Calculated properties

Pt3Pd3GeSi2 (space group P-62m, #189) by DFT (PBEsol) => bulk modulus 210 GPa
In2PTe (space group P4/mmm, #123) by DFT (PBEsol) => bulk modulus 63 GPa
Sc2PtGa3 (space group P3m1, #156) by PET-MAD-S 1.6 (machine-learned potential) => bulk modulus 92 GPa
Gd3GaO (space group P-4m2, #115) by DFT (PBEsol) => bulk modulus 87 GPa